SnPtO$_{4}$ (Cmmm), (100) plane strained biaxially by +1.5%, remaining dimensions unchanged by r2SCAN => strain energy 9.720 meV/atom, average in-plane normal stress (+ tensile, − compressive) 8.647 GPa
C$_{4}$N$_{5}$Se$_{3}$ (P$\bar{1}$), biaxially strained by +2% in the (001) plane by rVV10 => strain energy 1.791 meV/atom, average in-plane normal stress (+ tensile, − compressive) 0.868 GPa
TaRh5 (Cmmm), +1% biaxial strain in the (010) plane by PET-OMat-S (machine-learned potential) => strain energy 3.179 meV/atom, average in-plane normal stress (+ tensile, − compressive) 3.397 GPa
MnP-type zirconium monotelluride, +1.5% shear deformation between [010] and [001] by PET-MAD-S 1.6 (machine-learned potential) => strain energy 0.687 meV/atom, shear stress component 0.570 GPa
CaCdNb4O12 (C2/m), -1% uniaxial strain along [010] by PET-OMAD-S (machine-learned potential) => strain energy 0.701 meV/atom, uniaxial stress (+ tensile, − compressive) -1.705 GPa
MoRu$_{2}$Al$_{6}$ (Fmmm), biaxially strained by -1% in the (001) plane by SevenNet-l3i5 (machine-learned potential) => strain energy 2.023 meV/atom, average in-plane normal stress (+ tensile, − compressive) -2.250 GPa
keatite (silicon(IV) oxide), [110] axis strained uniaxially by -4.5% by PBEsol => strain energy 5.575 meV/atom, uniaxial stress (+ tensile, − compressive) -2.409 GPa
KC2N2I (C2/m), -1% uniaxial strain along [010] by mBEEF => strain energy 0.145 meV/atom, uniaxial stress (+ tensile, − compressive) -0.095 GPa
diiron silicide (P$\bar{3}$m1), [0001] axis strained uniaxially by -1.6% by PBEsol => strain energy 3.561 meV/atom, uniaxial stress (+ tensile, − compressive) -7.025 GPa
CdSnSeTe, ultrathin sheet, +1% equibiaxial in-plane strain by r2SCAN => strain energy 1.067 meV/atom, mean normal membrane stress (tension positive) 0.502 N/m
Cu4Ge2TeSSe4 (Cm), -3% biaxial strain in the (010) plane by r2SCAN => strain energy 16.11 meV/atom, average in-plane normal stress (+ tensile, − compressive) -3.845 GPa
3R-MoSe2 (R3m), +2% uniaxial strain along [0001] by PET-OMat-S+D3(BJ) (machine-learned potential) => strain energy 1.131 meV/atom, uniaxial stress (+ tensile, − compressive) 0.897 GPa
PdNi3GeSi3 (R3), +1% uniaxial strain along [11-20] by SevenNet-0 (machine-learned potential) => strain energy 0.228 meV/atom, uniaxial stress (+ tensile, − compressive) 0.576 GPa
hexagonal diplatinum silicide, +4.5% shear deformation between [1$\bar{1}$00] and [11$\bar{2}$0] by MACE-MPA-0 (machine-learned potential) => strain energy 0.234 meV/atom, shear stress component 0.289 GPa
In$_{2}$GaAlN$_{4}$ (Imm2), biaxially strained by +1% in the (001) plane by GFN1-xTB (tight binding) => strain energy 0.842 meV/atom, average in-plane normal stress (+ tensile, − compressive) 0.904 GPa
xenon(IV) fluoride (I4/m), +3% shear deformation between [001] and [110] by PET-MAD-S 1.6+D3(BJ) (machine-learned potential) => strain energy -0.054 meV/atom, shear stress component 0.033 GPa